Formula; Symmetry; Case; Theory; Remark; Result
Ta(CH3OH)N adsorbate on an ε-TaN(10-11) slab with N termination; -; -; r2SCAN+rVV10//rev-vdW-DF2; the same calculation in rev-vdW-DF2 missed its lab check; formation energy relative to Ta(s), CH4(g), H2O(g), NH3(g) and H2(g) -0.62 eV
CH4/Ge(100)-(2×1)-Cl (one Cl bonded to each dimer atom); -; coverage 0.78 per nm², intact; r2SCAN+rVV10; -; "E_def,surf 0.00 eV; distortion energy of the adsorbate, E_dist,ads 0.00 eV; E_int between the deformed adsorbate and surface -0.11 eV; nonlocal dispersion contribution to the adsorption energy -0.08 eV; adsorption-induced change in zero-point energy 0.02 eV; highest harmonic ν̃ of the adsorbate 3153 1/cm"
amorphous InGaZnO4 quenched at 270 K/ps; -; "O atom (bonded to 2 In, 1 Ga and 1 Zn; 2.97 Å from the defect) at an O vacancy holding one H (charge +1; as H on metal; the missing O was bonded to 2 In and 2 Zn; nearest metals Zn at 2.0 Å, Zn at 2.0 Å, In at 2.1 Å, Zn at 3.2 Å and Ga at 3.3 Å)"; DFT (r2SCAN); "not checked against measurements; a learned potential made the glass; includes a lasting rearrangement of the glass; without the cell's charged background, about 0.2 eV higher per unit of positive charge; with the core hole its sign may differ"; "O 1s BE shift (initial state only) vs. mean O BE of the defect-free film 0.64 eV; change in the atom's initial-state O 1s binding energy on introducing the defect 0.01 eV"
aqueous cleavage of the Si-O bond of Si(OH)3-OAl(OH)3⁻ (a cluster model of a silicate of Al) by water; -; 3 further explicit waters, in pure water, associative path; LC-ωPBE-D3(BJ)/SMD//B3LYP-D4; "this method missed its lab check; the metal has fewer neighbors than in many solids, so may react far more easily than its film; the metal may hold too few waters; forms with a further bridge, which can be much lower, were left out"; "activation free energy at 25 °C (largest rise from the reactants or any earlier minimum) 107.1 kJ mol⁻¹; log10 of the Eyring rate constant per bond (s⁻¹) in pure water at 25 °C -6.0"
dried amorphous SiO2, with strained, exposed Si and 1.4 free OH per nm²; -; cell's unreacted O-H bonds (1, held in place) around the step O-H* + HfCl4 → O-HfCl3* + HCl, 1.5 nm² cell; PBEsol Born charges; "not checked against measurements; one small patch, and a learned potential made the glass; rough, from few k-points"; total stretching-mode intensity IIR before the reaction step (surface-normal field) 0.0 km/mol
4H-silicon carbide; -; molybdenum substituting for silicon (MoSi), on the quasi-cubic site of Si, net spin 0 μB at charge +2 and 1 μB at charge +1; HISS; -; "ΔQ (+2/+1) 0.63 amu^½ Å; maximum atomic displacement between charge states +2 and +1 0.05 angstrom"
scission of surface-bound Al(CH3)Cl into surface-bound AlCl and CH3 on Cu(111); -; -; rev-vdW-DF2; -; "Al-C separation at the saddle point for the dissociating bond 2.78 angstrom; ν_imag of the transition state (magnitude, slab frozen) 130 1/cm; net charge on the adsorbate at the saddle point (Bader partitioning) 0.60 e; zero-point energy contribution to the forward activation barrier -0.02 eV"
amorphous phase of In-Ga-Zn-O with 5:1:6 cation stoichiometry; -; "O atom (bonded to 1 Ga and 3 Zn; 3.61 Å from the defect) at interstitial H (charge -1; as a hydroxyl; nearest metals Zn at 2.3 Å, Zn at 2.4 Å, Zn at 2.8 Å, Zn at 2.8 Å and In at 2.8 Å)"; LAK on r2SCAN geometries; "such values missed their lab check; a learned potential made the glass; it may ionize in a larger cell; metals trap two of the electrons, and in HSE06 such forms are almost never as stable as charge +1; includes a lasting rearrangement of the glass"; ¹⁷O quadrupole coupling constant (C_Q) -3.28 MHz
hcp hafnium; P6_3/mmc, no. 194; r2SCAN structure; r2SCAN + Boltzmann transport with a constant mean free path; not checked against measurements; "transverse ordinary magnetoresistance Δρ/ρ0 (three-axis mean, B × mean free path = 100 T·nm) 0.36 %; transverse ordinary magnetoresistance Δρ/ρ0 (three-axis mean, B × mean free path = 1000 T·nm) 20 %; relative resistivity change from orbital motion in a longitudinal magnetic field, averaged over three axes at Bℓ = 100 T nm 0.090 %; relative resistivity change from orbital motion in a longitudinal magnetic field, averaged over three axes at Bℓ = 1000 T nm 2.0 %"
amorphous phase of In-Ga-Zn-O with 10:1:1 cation stoichiometry; -; O atom (bonded to 3 In at 2.07 to 2.18 Å), defect-free, quenched sample 1; LAK on r2SCAN geometries; "such values missed their lab check; a learned potential made the glass"; ¹⁷O quadrupole coupling constant (C_Q) 5.13 MHz
3C-SiC (F-43m) with As on 1.56% of the C sites (7.6×10²⁰ cm⁻³); -; periodic array of neutral dopants, at the undoped r2SCAN lattice, no spin-orbit coupling; LAK on r2SCAN geometries; the same calculation in HSE06 missed its lab check; "electron Drude effective mass 0.348 m_e; plasma energy Ep without background dielectric screening 1.73 eV"
gas-phase dissociative electron attachment e⁻ + Ta(NtBu)F → TaF + NtBu⁻; -; -; B2GP-PLYP-D3(BJ)//ωB97X-D3(BJ); "not checked against measurements; spin-contaminated"; 0 K thermochemical threshold energy 5.99 eV
O interstitial in amorphous In-Ga-O (In:Ga = 1:5); -; at a site where it rests at charge 0 as a peroxide ion, with O bonded to Ga at 1.88 Å, Ga at 1.96 Å, and O bonded to Ga at 1.87 Å, Fermi level at the conduction band minimum, against ½O2; HISS; "a learned potential made the glass; not checked against measurements, and a related check on crystals missed; a single hole may be bound too weakly; one site in one model"; formation energy at charge -1 0.01 eV
splitting of Al(CH3)Cl2* into AlCl2* + CH3* on the mixed aluminum/rhodium-terminated RhAl(110) surface; -; -; harmonic transition-state theory on rev-vdW-DF2; this method missed its lab check on barriers; "lg(k_fwd/s⁻¹) at 200 °C 9.0; lg(k_fwd/s⁻¹) at 300 °C 9.5; lg(k_fwd/s⁻¹) at 400 °C 9.8; log10 kb (s⁻¹ per site, unit coverages) at 300 °C 10.3; log10 of the reaction probability per gas-surface collision at 300 °C 0.0"
a vacancy of W in free-standing monolayer WS2 (2H) under 2% biaxial compression; -; -; hybrid DFT (HSE06); "a further charge may be stable; a charge is only barely stable"; "largest stable q (signed) 1 e; smallest stable q (signed) -2 e"
Ti solute at the bcc Mo Σ13 (510)[001] STGB; -; substituting for Mo, 1.32 solute atoms per nm²; DFT (r2SCAN); -; "shortest Ti-Mo contact 2.94 angstrom; QTAIM (Bader) atomic charge of the Ti solute 1.26 e; grain boundary expansion relative to the clean boundary, measured along the boundary normal 0.03 angstrom"